[DFT (r2SCAN)] Na1 O2 Tb1 [I4_1/amd], under biaxial strain of +1% in the (001) plane: lowest optical phonon at the zone centre (negative if imaginary) = 90.25 cm⁻¹
[PET-OMat-S (machine-learned potential)] Co1 Si1 V1 [F-43m], under biaxial strain of +0.8% in the (001) plane: lowest optical phonon at the zone centre (negative if imaginary) = 287.3 cm⁻¹, mean lattice thermal conductivity at 300 K = 42.95 W/(m K), lattice thermal conductivity across the c axis at 300 K = 42.56 W/(m K), lattice thermal conductivity along the c axis at 300 K = 43.73 W/(m K), mean lattice thermal conductivity at 300 K with a single isotope of each element = 43.43 W/(m K)
[PET-OMAD-S (machine-learned potential)] S3 Te1 Zn4 [R3m]: lowest optical phonon at the zone centre (negative if imaginary) = 39.74 cm⁻¹
[rVV10] InGa7Se6S2 [P3m1], -2% uniaxial strain along [11-20]: lowest optical phonon at the zone centre (negative if imaginary) = 12.19 cm⁻¹
[rVV10] Pt2 S8 Se2 Sn3 [P3m1]: lowest optical phonon at the zone centre (negative if imaginary) = 15.33 cm⁻¹
[DFT (PBEsol)] orthorhombic CsPbBr3 [Pnma]: lowest optical phonon at the zone centre (negative if imaginary) = 18.68 cm⁻¹
[DFT (r2SCAN)] ZnIn2SiN4 [I-42m]: lowest optical phonon at the zone centre (negative if imaginary) = 145.5 cm⁻¹, mean electronic relative permittivity = 6.007, long-wavelength refractive index (mean over directions) = 2.451
[SevenNet-0 (machine-learned potential)] Ba1 Si1 Sr1 [P4_2/mmc]: lowest optical phonon at the zone centre (negative if imaginary) = 23.37 cm⁻¹